compound	space group	case	method	ionization energy [eV]
C<sub>20</sub>H<sub>24</sub>N<sub>2</sub>O<sub>14</sub>Rb<sub>2</sub>	P-1	(1-11) surface, H (out of HO<sub>2</sub>) termination above O (out of HO), a half-occupied layer of H, HO, H (out of HO), 2 O (out of HO<sub>2</sub>) and H, from the bulk band edges	r²SCAN+rVV10	6.19